DFT results

reconstructed amorphous SiO2 with OH, then OH replaced by Cl at 0.7 per nm², recoil ejection of Cl from the surface, kick along the outward normal to the Cl atom, which has 1 Cl-Si bond to the surface and lies 0.81 Å below the highest atom, 1.45 nm² cell at 0 K / r2SCAN+rVV10 on r2SCAN geometries (remark: not checked against measurements; a learned potential made the glass) / frozen-geometry removal energy E_rem of neutral Cl 5.11 eV
near-interface As vacancy at Al2O3 on cation-terminated In0.5Ga0.5As(001), 2.0 Å into the In0.5Ga0.5As from interface 1, the upper cation-terminated (001) face of In0.5Ga0.5As against Al2O3, at a site bonded to 2 Ga + 2 In, Fermi level at the VBM of In0.5Ga0.5As, against grey As / HISS (remark: one site in one model; includes a wider rearrangement of the stack; not converged with the cell's size; not checked against measurements) / formation energy, charge state -3 6.41 eV